Computed values

La2PbHfO6 in R3, No. 146, lattice parameters set to La2PbTiO6 values | DFT (PBEsol) | median optical excitation energy 7.096 eV
HfZrMoTiO8 in P222, No. 16, uniaxial [010] strain of +0.8% | PBEsol+DMFT | largest local d moment surviving at long times in the paramagnet 1.779 μB | highest instantaneous on-site magnetic moment of the d electrons 2.136 μB
In2Al3N3P2 in R3m, No. 160, +3% uniaxial deformation along [0001], cell otherwise fixed | DFT (r2SCAN) | average DOS within approximately ±0.2 eV of the Fermi level 0.069 states/eV per atom | E_strained − E_unstrained 11.44 meV/atom | σ_uniaxial (tensile > 0) 7.690 GPa
V3Te4Se2 in P3m1, No. 156 | HSE06+D3(BJ) | mean atomic volume 22.5 Å³ per atom
HgCdSTe in R3m, No. 160, biaxial ε_∥ = +1%, (0001) plane | DFT (PBEsol) | E_strained − E_unstrained 1.249 meV/atom | direction-averaged in-plane stress σ_ip (positive for tension) 0.760 GPa
PtPd2Tl in P4/mmm, No. 123 | DFT (r2SCAN) | average DOS within approximately ±0.2 eV of the Fermi level 0.812 states/eV per atom | average band velocity magnitude at E_F 3.590 10⁵ m/s
CsRbLi2GeO4 in P-1, No. 2 | DFT (PBEsol) | mean atomic volume 15.5 Å³ per atom
TiMo2VTe8 in Pmm2, No. 25 | rev-vdW-DF2 | average DOS within approximately ±0.4 eV of the Fermi level 0.700 states/eV per atom | spin polarization near E_F -4.53 % | largest single-site spin moment (m_max) 0.431 μB
Ag4NiIn3 in P2/m, No. 10 | DFT (PBEsol) | mean atomic volume 17.9 Å³ per atom
CaSc2FeO6 in R-3, No. 148 | DFT (r2SCAN) | heat of formation -2.89 eV per atom
Pb3BiO6 in R-3 | SevenNet-l3i5 (machine-learned potential) (remark: without LO-TO splitting) | highest-frequency Γ mode without LO–TO splitting 464 cm⁻¹
H2Ca2O3 in P-3m1, No. 164, uniaxial [11-20] strain of -0.8% | HLE17 (remark: doubtful) | electron effective mass 0.99 mₑ
Y3LuSc2O9 in P3m1, No. 156 | MACE-MPA-0 (machine-learned potential) | minimum optical phonon frequency ω_min at the Γ point (imaginary modes negative) 58.39 cm⁻¹
HfTi2N in Cmc21 | MACE-MPA-0 (machine-learned potential) | heat of formation -0.97 eV per atom
Zr2Mo3Ni in R-3m, No. 166 | SevenNet-l3i5 (machine-learned potential) | heat of formation -0.19 eV per atom
YbFCl in P4/nmm, No. 129, 6 GPa | Hartree-Fock | R(589 nm) 4.632 % | refractive index at 589 nm 1.548 | extinction coefficient k at 589 nm 0.000 | refractive index at 193 nm 1.588 | extinction coefficient k at 193 nm 0.000
KYHfTiO6 in F-43m, No. 216 | hybrid DFT (HSE06) | cell length a 7.933 angstrom | theoretical density 5.992 g/cm^3 | average nearest-neighbour interatomic distance 2.114 angstrom | minimum first-shell coordination distance d_min of O 1.927 angstrom | longest O bond length in the first coordination shell 2.039 angstrom
α-cristobalite germanium oxide, biaxial ε_∥ = +1.6%, (100) plane | AK13 | directionally averaged hole effective mass (harmonic mean) 3.613 mₑ
HfSiGe2O8 in C2/m, No. 12, C2/m configuration, 33% heteroatomic pairs | DFT (PBEsol) | heat of formation -2.33 eV per atom
Ni5Cu7 in P3m1 | vdW-DF2 | magnetic moment 0.13 μ_B/atom
Pt2PbSn in Fdd2, No. 43 | DFT (r2SCAN) | incompressibility 124 GPa
β-O in R-3m, at 1.5 GPa | HSE06+D3 | largest single-site spin moment (m_max) 0.832 μB
Sc2ZrCo3 in P4/mmm, No. 123 | hybrid DFT (HSE06) (remark: doubtful: it includes the strain energy of another functional's geometry) | heat of formation -0.45 eV per atom
Zr2Re2STe7 in P3m1, No. 156 | DFT (PBEsol) (remark: doubtful: it includes the strain energy of another functional's geometry) | heat of formation -0.31 eV per atom